Computed values

pristine Ru(0001), dimethylbis(methylcyclopentadienyl)hafnium adsorbed on a full inhibitor layer of (dimethylamino)trimethylsilane (bound by SiMe3(NMe2) → SiC5H14N* + ½ H2; 1.9 per nm²), surface cell area 1.57 nm², p = 10 Pa by transition-state theory on r2SCAN+rVV10 (remark: not checked against measurements; with estimated vibrations) -> log₁₀ of the equilibrium fractional surface coverage of the undissociated molecule at 250 °C, reactions excluded -8.2
pristine Cu(111), (1-ethyl-1,4-cyclohexadiene)(ethylbenzene)ruthenium adsorbed, surface cell area 1.48 nm², p = 10 Pa by transition-state theory on r2SCAN+rVV10 -> log₁₀ of the equilibrium fractional surface coverage of the undissociated molecule at 250 °C, reactions excluded -1.7
bare W(110), Mo(CO)6 adsorbed on a full inhibitor layer of 1-octanethiol (bound by OctSH → C8H17S* + ½ H2; 6.1 per nm²), 1.48 nm² cell, gas at 10 Pa by transition-state theory on r2SCAN+rVV10 (remark: not checked against measurements; with estimated vibrations) -> log₁₀ of the equilibrium fractional surface coverage of the undissociated molecule at 250 °C, reactions excluded -10.5
pristine amorphous HfO2, tricarbonyl(trimethylenemethane)ruthenium adsorbed on a full inhibitor layer of butanethiol (bound by BuSH → C4H9S* + H*; 0.8 per nm²), surface cell area 1.19 nm², p = 10 Pa by transition-state theory on r2SCAN+rVV10 (remark: not checked against measurements; one patch of a glass that a learned potential made; with estimated vibrations) -> log₁₀ of the equilibrium fractional surface coverage of the undissociated molecule at 250 °C, reactions excluded -2.1
TiN(111), with a full layer of O in the places of the next N, and H on one O in three, carrying the product of O-H* + Ru(EtCp)2 → O-Ru(EtCp)* + EtCpH, H2 adsorbed, surface cell area 0.93 nm², p = 10 Pa by transition-state theory on rev-vdW-DF2//r2SCAN+rVV10 (remark: not checked against measurements; the precursor's own reaction is doubtful; the reference surface relaxed to a lower form) -> log₁₀ of the equilibrium fractional surface coverage of the undissociated molecule at 250 °C, reactions excluded -7.2
pristine Pt(111), H2 adsorbed on a full inhibitor layer of acetic acid (bound by AcOH → C2H3O2* + ½ H2; 7.2 per nm²), surface cell area 1.67 nm², p = 10 Pa by transition-state theory on r2SCAN+rVV10 (remark: this method missed its lab check on layers' densities and losses; a bond of the adsorbed molecule is much longer than in the gas) -> log₁₀ of the equilibrium fractional surface coverage of the undissociated molecule at 250 °C, reactions excluded -9.9
amorphous SiO2 with 4.1 OH/nm², tricarbonyl(trimethylenemethane)ruthenium adsorbed on a full inhibitor layer of octylphosphonic acid (bound by OctPO3H2 + OH* → PC8H18O3* + H2O; 4.1 per nm²), surface cell area 1.45 nm², p = 10 Pa by transition-state theory on HSE06-D3(BJ)//r2SCAN+rVV10 (remark: not checked against measurements; one patch of a glass that a learned potential made; the slab has a lower form; with estimated vibrations) -> log₁₀ of the equilibrium fractional surface coverage of the undissociated molecule at 250 °C, reactions excluded -9.2
disordered RuO2 layer on Ru(0001), with 3.8 OH per nm² (a model of ruthenium's native oxide), carrying the product of O-H* + MoO2Br2 → O-MoO2Br* + HBr, H2 adsorbed, 1.57 nm² cell, gas at 10 Pa by transition-state theory on rev-vdW-DF2//r2SCAN+rVV10 (remark: not checked against measurements; its electronic state is in doubt; one patch of a glass that a learned potential made) -> log₁₀ of the equilibrium fractional surface coverage of the undissociated molecule at 250 °C, reactions excluded -7.5